With r²SCAN, we obtain for Ba₂Zn₂P₂O (C2/m) a nearest-neighbour bond length d(Zn–O) of 2.09 Å, a nearest-neighbour bond length d(Zn–P) of 2.40 Å and a nearest-neighbour bond length d(Ba–O) of 2.77 Å.
With r²SCAN, we obtain for ordered ZnSn₀.₅Ge₀.₅N₂ (Pmn2₁) (remark: signs depend on the cell's orientation) an electronic EO coefficient r13^el of -0.39 pm/V, an electronic EO coefficient r23^el of -0.09 pm/V, an electronic EO coefficient r33^el of -0.06 pm/V, an electronic EO coefficient r51^el of -0.39 pm/V and an electronic EO coefficient r42^el of -0.08 pm/V.
Calculations on CuInS₂ (copper indium sulfide) (Pna2₁) with r²SCAN yield a mean on-site force constant Φ_ii of Cu of 57 N/m, a mean on-site force constant Φ_ii of In of 152 N/m and a mean on-site force constant Φ_ii of S of 141 N/m.
With r²SCAN+rVV10, we obtain for wurtzite InSb (P63mc) (remark: may be too low, without LO-TO splitting) an ω_max of 183 1/cm.
Calculations on CeNiGe (P6₃/mmc) with r²SCAN yield a magnetization M of 0.00 μ_B/atom.
Calculations on Cs₂Mo₃O₉(TeO₃) (P6₃) with r²SCAN yield a highest polar longitudinal optical phonon frequency of 947 1/cm.
Calculations on 2H-YCuO₂ (at T = 300 K) with r²SCAN yield a lattice thermal conductivity (κ_l) along [100] of 20 W/(m K), a κ_L,b of 20 W/(m K) and a lattice part of the thermal conductivity along c of 28 W/(m K).
Calculations on Cs₂Sr₂BiSb (P4mm) with r²SCAN+rVV10 yield a specific isochoric heat capacity c_v at T = 298 K of 0.191 J/g·K.